Compound; Symmetry; System; Theory; Surface energy σ [J/m^2]
TiW₃; Immm; (001)-oriented surface; r²SCAN; 3.2
lithium hexafluoroarsenate(V); P4₂/m; (110)-oriented surface; r2SCAN+rVV10; 0.2
CsCl-type OsAl; -; (100)-oriented surface; GGA-PBE; 2.7
inverse perovskite Ba₃PbN; -; (211)-oriented surface; r2SCAN+rVV10; 0.5
BaRu₂P₂; I4/mmm; (001)-oriented surface; r²SCAN; 0.8
YbAu₂; Imma; (011)-oriented surface; r2SCAN+rVV10; 1.1
ScAu₄; I4/m; (211)-oriented surface; r2SCAN+rVV10; 1.7
BaTh₄N₅; P4/nmm; (001)-oriented surface; r2SCAN+rVV10; 0.2